DFT results

DFT (r2SCAN) predicts that SrMg9Al3 (010) in #12 (remark: on the SrMgAl side of (010), next to Mg and Sr) has a r2SCAN activation energy for dissociation of adsorbed H2 of 0.54 eV, an Ea(H2(g) dissociative adsorption, r2SCAN) of 0.452 eV, an energy of dissociatively adsorbed H2 with adjacent fragments, using the r²SCAN functional of -0.69 eV and a r²SCAN transition state energy for dissociative chemisorption of H2 of 0.45 eV.